Task: estimate the the study of doping limits (r²SCAN, against HSE06's band edges) result for rhombohedral calcium cyanamide (No. 166).
Answer: n-type doping limit below the conduction-band bottom -0.01 eV, p-type doping limit above the valence-band top 0.97 eV and higher doping limit 0.97 eV

Q: What does the study of doping limits (r²SCAN, against HSE06's band edges) give for monoclinic disodium cyanamide (No. 12)?
A: The n-type doping limit below the conduction-band bottom is 0.427 eV and the p-type doping limit above the valence-band top is 1.23 eV.

Task: estimate the the study of doping limits (r²SCAN, against HSE06's band edges) result for SrCdO2 (Pnma).
Answer: n-type doping limit below the conduction-band bottom -0.80 eV and p-type doping limit above the valence-band top 0.32 eV

Task: estimate the the study of doping limits (r²SCAN, against HSE06's band edges) result for monoclinic Sc2SnO5 (No. 15).
Answer: n-type doping limit below the conduction-band bottom 1.57 eV and p-type doping limit above the valence-band top 2.17 eV

Q: What does the study of doping limits (r²SCAN+rVV10, against HSE06's band edges) give for monoclinic Mg2HgSe3 (No. 9)?
A: The n-type doping limit below the conduction-band bottom is -0.06 eV, the p-type doping limit above the valence-band top is 0.32 eV and the lower doping limit is -0.06 eV.

Task: estimate the the study of doping limits (r²SCAN+rVV10, against HSE06's band edges) result for monoclinic LiPr2(CN2)2F3 (No. 15).
Answer: n-type doping limit below the conduction-band bottom 1.08 eV

Task: estimate the the study of doping limits (r²SCAN+rVV10, against HSE06's band edges) result for BaIn4Se7 (Pmn21).
Answer: n-type doping limit below the conduction-band bottom 0.28 eV

Task: estimate the the study of doping limits (r²SCAN+rVV10, against HSE06's band edges) result for monoclinic ordered Sb2Te1.5S1.5 (No. 8).
Answer: n-type doping limit below the conduction-band bottom 0.19 eV and p-type doping limit above the valence-band top -0.43 eV

Task: estimate the the study of doping limits (r²SCAN, against HSE06's band edges) result for monoclinic Pb5HfTi4O15 (No. 8).
Answer: n-type doping limit below the conduction-band bottom 0.81 eV and p-type doping limit above the valence-band top 0.43 eV

Q: What does the study of doping limits (r²SCAN, against HSE06's band edges) give for monoclinic Pb2TeO5 (No. 15)?
A: The n-type doping limit below the conduction-band bottom is 0.89 eV and the p-type doping limit above the valence-band top is 0.86 eV.

Task: estimate the the study of doping limits (r²SCAN+rVV10, against HSE06's band edges) result for YCuTe2 (P2/m).
Answer: n-type doping limit below the conduction-band bottom 0.44 eV and p-type doping limit above the valence-band top -0.34 eV

Q: What does the study of doping limits (r²SCAN, against HSE06's band edges) give for chalcopyrite MgSnAs2?
A: The n-type doping limit below the conduction-band bottom is -0.32 eV and the p-type doping limit above the valence-band top is 0.37 eV.

Task: estimate the the study of doping limits (r²SCAN, against HSE06's band edges) result for chalcopyrite-type zinc silicon phosphide.
Answer: n-type doping limit below the conduction-band bottom -0.07 eV and p-type doping limit above the valence-band top -0.08 eV

Q: What does the study of doping limits (r²SCAN+rVV10, against HSE06's band edges) give for cubic ordered Mg0.75Zn0.25Se (No. 215)?
A: The n-type doping limit below the conduction-band bottom is -0.13 eV.

Task: estimate the the study of doping limits (r²SCAN, against HSE06's band edges) result for rhombohedral praseodymium aluminate (No. 167).
Answer: n-type doping limit below the conduction-band bottom 0.15 eV and p-type doping limit above the valence-band top 0.90 eV

Q: What does the study of doping limits (r²SCAN+rVV10, against HSE06's band edges) give for BaCaSi (Pnma)?
A: The n-type doping limit below the conduction-band bottom is -0.858 eV.

Task: estimate the the study of doping limits (r²SCAN+rVV10, against HSE06's band edges) result for orthorhombic Hg2CdTeSe2 (No. 36).
Answer: n-type doping limit below the conduction-band bottom -0.60 eV and p-type doping limit above the valence-band top -0.05 eV

Q: What does the study of doping limits (r²SCAN, against HSE06's band edges) give for monoclinic Mg2Si2AsP3 (No. 5)?
A: The n-type doping limit below the conduction-band bottom is -0.283 eV and the p-type doping limit above the valence-band top is 0.31 eV.

Task: estimate the the study of doping limits (r²SCAN+rVV10, against HSE06's band edges) result for zincblende Ge0.5Si0.5.
Answer: n-type doping limit below the conduction-band bottom -0.64 eV and p-type doping limit above the valence-band top -1.51 eV

Q: What does the study of doping limits (r²SCAN+rVV10, against HSE06's band edges) give for GeSb2Se4 (R3m)?
A: The n-type doping limit below the conduction-band bottom is 0.482 eV and the p-type doping limit above the valence-band top is 0.07 eV.

Q: What does the study of doping limits (r²SCAN, against HSE06's band edges) give for sulvanite-type copper vanadium telluride?
A: The n-type doping limit below the conduction-band bottom is -0.15 eV, the p-type doping limit above the valence-band top is -0.31 eV and the lower doping limit is -0.31 eV.

Q: What does the study of doping limits (r²SCAN, against HSE06's band edges) give for trigonal SrSnTeO6 (No. 149)?
A: The n-type doping limit below the conduction-band bottom is 0.08 eV, the p-type doping limit above the valence-band top is 1.91 eV and the lower doping limit is 0.08 eV.

Task: estimate the the study of doping limits (r²SCAN, against HSE06's band edges) result for Cd2Si2As3P (C2).
Answer: n-type doping limit below the conduction-band bottom 0.16 eV, p-type doping limit above the valence-band top -0.26 eV and higher doping limit 0.16 eV

Task: estimate the the study of doping limits (r²SCAN, against HSE06's band edges) result for orthorhombic DyRhO3.
Answer: n-type doping limit below the conduction-band bottom 0.614 eV and p-type doping limit above the valence-band top -1.21 eV

Q: What does the study of doping limits (r²SCAN+rVV10, against HSE06's band edges) give for trigonal ordered MoTe1.5Se0.5 (No. 156)?
A: The n-type doping limit below the conduction-band bottom is -0.99 eV.

Task: estimate the the study of doping limits (r²SCAN, against HSE06's band edges) result for tetragonal PZT 50/50 (No. 99).
Answer: n-type doping limit below the conduction-band bottom 0.91 eV and p-type doping limit above the valence-band top 0.95 eV

Q: What does the study of doping limits (r²SCAN, against HSE06's band edges) give for tetragonal ordered AlAs0.5P0.5 (No. 115)?
A: The n-type doping limit below the conduction-band bottom is -1.01 eV and the p-type doping limit above the valence-band top is -0.23 eV.

Q: What does the study of doping limits (r²SCAN, against HSE06's band edges) give for zircon-type yttrium arsenate (No. 141)?
A: The n-type doping limit below the conduction-band bottom is 0.58 eV and the p-type doping limit above the valence-band top is 1.13 eV.

Q: What does the study of doping limits (r²SCAN, against HSE06's band edges) give for cubic Zn3BeSe4 (No. 215)?
A: The n-type doping limit below the conduction-band bottom is 0.42 eV.

Q: What does the study of doping limits (r²SCAN, against HSE06's band edges) give for monoclinic SrSn(PO4)2 (No. 15)?
A: The n-type doping limit below the conduction-band bottom is 0.93 eV.

Task: estimate the the study of doping limits (r²SCAN+rVV10, against HSE06's band edges) result for monoclinic Na3Ti2Si2O8(PO4) (No. 9).
Answer: n-type doping limit below the conduction-band bottom 0.60 eV

Q: What does the study of doping limits (r²SCAN, against HSE06's band edges) give for orthorhombic BaTa6O16 (No. 38)?
A: The n-type doping limit below the conduction-band bottom is 0.48 eV and the p-type doping limit above the valence-band top is 1.42 eV.